First-principles data

The etch step (*O)3SiF + CHF3(g) → (*O)2SiF2 + *OCHF2 (CHF3 breaking the Si-O back bond) on (101) surface of α-cristobalite SiO2 with 4.9 fluorine atoms per square nanometer (lateral cell size: 1.63 nm²) was studied in RPBE//r2SCAN+rVV10 (remark: r2SCAN+rVV10 missed its lab check on barriers), where its forward barrier from the adsorbed state equals 2.97 eV, its transition-state energy relative to the separated reactants equals 3.10 eV, its backward activation energy Ea,b equals 1.53 eV and its overall activation energy (maximum energy increase from any state to any subsequent state) equals 3.10 eV.